Computed values

Formula  Case  Theory  Remark  Minimum bond length from adsorbed-species silicon to surface cobalt [Å]  Shortest Si(adsorbate)–Si(surface) bond length [Å]  Internal Si-H bond length of the adsorbate [Å]  Internal Si-Cl bond length of the adsorbate [Å]
SiH2Cl adsorbed on Si-terminated CoSi2(111) precovered with 2.7 Me-amd per nm²  1.49 nm² cell, Me-amd: N,N'-dimethylacetamidinate  rev-vdW-DF2  the layer has a lower arrangement that the search missed  2.28  2.65  1.50  2.22